Q: What does DFT-r2SCAN give for tetragonal Th-Al compound ThAl12(310) in I4/mmm, tetragonal?
A: The electron work function is 4.12 eV.

Task: estimate the DFT-r2SCAN result for trigonal ordered ScSe0.75S0.25(10-12) in P-3m1, trigonal.
Answer: electron work function 3.06 eV

Q: What does r2SCAN+rVV10 give for monoclinic Zr4GeTe5(100) in C2/m, monoclinic?
A: The electron work function is 4.62 eV.

Q: What does DFT-r2SCAN give for the (302) surface of Sc5Si4 in P41212?
A: The electron work function is 3.70 eV.

Q: What does DFT-r2SCAN give for the (100) surface of A15 V3As in Pm-3n?
A: The electron work function is 3.78 eV.

Q: What does DFT-r2SCAN give for rhombohedral Nb-Mo-Al compound Nb3Mo3Al2(10-10) in R32, rhombohedral?
A: The electron work function is 4.11 eV.

Q: What does DFT-r2SCAN give for rhombohedral Sc-Ag-Zn compound Sc4AgZn3(01-15) in R-3m, rhombohedral?
A: The electron work function is 3.60 eV.

Q: What does DFT-r2SCAN give for the (110) surface of NiPtAl2 in P4/mmm (no spin)?
A: The electron work function is 4.87 eV.

Q: What does DFT-r2SCAN give for tetragonal Mn-Fe-Al compound Mn2Fe5Al(112) in P4/mmm, tetragonal?
A: The electron work function is 4.72 eV.

Task: estimate the DFT-r2SCAN result for L21 Co2TaGa(110) (treated as non-magnetic).
Answer: electron work function 4.65 eV

Q: What does DFT-r2SCAN give for the (110) surface of SrZn3Ga in I-4m2?
A: The electron work function is 3.63 eV.

Q: What does DFT-r2SCAN give for monoclinic Zr-Zn-Ga compound Zr3ZnGa3(10-1) in C2/m, monoclinic?
A: The electron work function is 3.76 eV.

Task: estimate the DFT-r2SCAN result for cubic Ti-W compound TiW(110) in Fd-3m, cubic.
Answer: electron work function 4.55 eV

Task: estimate the DFT-r2SCAN result for cubic V-Pd-Ga compound V6PdGa(312) in Pm-3, cubic.
Answer: electron work function 3.91 eV

Q: What does DFT (LDA) give for the (021) face of monoclinic Zr5N6 (zirconium nitride) in C2/m, monoclinic?
A: The electron work function is 3.23 eV.

Task: estimate the DFT-PBEsol result for B2 IrAl(221) in Pm-3m, cubic.
Answer: electron work function 4.85 eV

Task: estimate the DFT-r2SCAN result for rhombohedral Mg-Zn compound Mg2Zn7(10-10) in R-3m, rhombohedral.
Answer: electron work function 4.17 eV

Task: estimate the DFT-r2SCAN result for orthorhombic Fe-Ir compound FeIr2(015) in Immm, orthorhombic.
Answer: electron work function 4.98 eV

Task: estimate the DFT-r2SCAN result for the (010) face of orthorhombic ScZr2N2 (scandium zirconium nitride) in Immm, orthorhombic.
Answer: electron work function 3.06 eV

Task: estimate the DFT-r2SCAN result for the (11-21) surface of ZrCo3B2 in P6/mmm.
Answer: electron work function 4.59 eV

Q: What does DFT-r2SCAN give for L12 VRh3(110)?
A: The electron work function is 4.29 eV.

Q: What does DFT-r2SCAN give for hexagonal Ba-Pd-Ag compound BaPd3Ag2(11-21) in P6/mmm, hexagonal?
A: The electron work function is 3.88 eV.

Task: estimate the DFT-r2SCAN result for the (023) face of orthorhombic ZrTi2N4 (zirconium titanium nitride) in Cmcm, orthorhombic.
Answer: electron work function 5.72 eV

Task: estimate the DFT-r2SCAN result for the (331) surface of Heusler Co2TiSn in Fm-3m.
Answer: electron work function 3.87 eV